When rhombohedral ScInGaAlO₆ [R3] is calculated with MACE-MPA-0+D3(BJ) (machine-learned potential), the E_mix (ref. In₂GaAlO₆ and Sc₂GaAlO₆, both R3) is 6.396 meV/atom.

When Ti-site Bi in B1 TiC (1/16 substitution) is calculated with PBEsol, the length of lattice vector a is 4.346 Å, the average distance from the impurity site to the 6 nearest atoms is 2.286 Å and the per-atom volume change ΔV/V0 is 3.675 %.

When the (110) surface of Si2SnGe [P4/mmm] (5.4 Å film) is calculated with PBE, the mean nearest-neighbour distance is 2.593 Å, the distance between the top and bottom atomic planes of the slab is 3.928 Å and the minimum nearest-neighbour distance is 2.476 Å.

We ran MACE-MPA-0 (machine-learned potential) on monoclinic ordered Hf₀.₅Zr₀.₅Si [P2₁/m] and found that its compression modulus is 152 GPa.

We ran PBE on hexagonal ScV₂N₂Br [P6̄m2] and found that its atomic volume is 13.1 Å3/atom.

We ran HSE06 on an ultrathin sheet of Ga₆Te₂SSe₃ (remark: doubtful) and found that its EA is 3.28 eV.

When the (112̄0) face of trigonal AuCuSn₂ [P3̄m1] (thickness t = 8.6 Å) is calculated with MACE-MPA-0 (machine-learned potential), the surface energy γ is 0.60 J m-2.

When orthorhombic ordered Hf₀.₅Ti₀.₅N [Pmmn] is calculated with r²SCAN, the N(E) within ~0.4 eV of EF is 0.348 states/eV per atom.